crystal & space group & case & method & remark & result & experimental value \\
\hline
Ru2Si & Fm-3m & - & MACE-MPA-0 (machine-learned potential) & - & volume 15.2 Å³/atom & - \\
CuCNTe & P63mc & - & PBEsol+D3 & - & lowest optical phonon at the zone centre (negative if imaginary) 11.89 cm⁻¹ & - \\
ScAgIn2 & Fm-3m & - & LDA & - & longitudinal speed of sound in a polycrystal 3.777 km/s; transverse speed of sound in a polycrystal 1.699 km/s; elastic Debye temperature 211.4 K & - \\
Ta5Pt & Cmmm & in the unit cell of V5Pt & HSE06 & without LO-TO splitting & highest zone-center phonon 285 cm-1 & - \\
MgBeZn2Se4 & P3m1 & - & PBEsol & - & static dielectric constant 9.0 & - \\
strontium diiodide (SrI2) & R-3m & - & r2SCAN+rVV10 & - & formation energy -2.19 eV/atom & SrI2 (Pbca): formation enthalpy = -558.1 kJ/mol (298 K) \\
HfCuIn & P63mc & - & WC & - & density of states within about 0.2 eV of the Fermi level 0.261 states/eV per atom & - \\
La2W4Pb2SiGeC2 & I4mm & - & r2SCAN & - & volume 18.6 Å³/atom & - \\